{"compound": "cell of 8 TiO2 units in the α-PbO2 structure with 1 Ti exchanged for Ca and 2 O for F", "system": "stress-free, lowest-energy arrangement identified", "method": "HSE06 on r2SCAN+rVV10 geometries", "remark": "the same calculation in r2SCAN+rVV10 missed its lab check; these methods wrongly put other TiO2 phases below rutile; the α-PbO2-type cell's phonons weren't tested", "total energy referenced to the rutile polymorph [meV per formula unit]": -20.6}
{"compound": "non-crystalline In–Ga–Zn oxide with [In]:[Ga]:[Zn] = 4:2:3", "system": "O atom (bonded to 4 In; 2.46 Å from the defect) at an O vacancy holding two H (charge 0; as two H on metals; the missing O was bonded to 3 In; nearest metals In at 1.9 Å, In at 2.2 Å, In at 2.3 Å, Zn at 2.9 Å and Zn at 3.2 Å)", "method": "r2SCAN", "remark": "such values missed their lab check; a learned potential made the glass", "electric quadrupole coupling constant C_Q of the O-17 nucleus [MHz]": 3.25, "asymmetry parameter of the nuclear quadrupole interaction": 0.62}
{"compound": "Al(Me-amd) adsorbed on Rh(111)", "system": "Me-amd: N,N'-dimethylacetamidinate", "method": "rev-vdW-DF2", "nearest-neighbour Al_ads–Rh_surf distance [Å]": 2.44, "internal Al-N bond length of the adsorbate [Å]": 1.93, "longest C–N bond in the adsorbed species [Å]": 1.44, "internal Al-C bond length of the adsorbate [Å]": 2.34, "C–C bond length in the adsorbate [Å]": 1.49}
{"compound": "bare TiN(100)", "system": "Hf atom (in C9H24HfN3; bonded to 3 N, and to N of the surface) of the adsorbed product of the step Hf(NEtMe)4 → Hf(NEtMe)3* + NEtMe*, coverage 0.86 per nm²", "method": "PBEsol ΔSCF on r2SCAN+rVV10 geometries", "remark": "not checked against measurements; the product may have lower forms; less sure for a transition metal in a compound", "core-level Hf 4f7/2 binding-energy shift (relative to Hf bonded to 4 N in gaseous Hf(NEtMe)4, after adding the adsorbate-free surface's work function) [eV]": -1.47}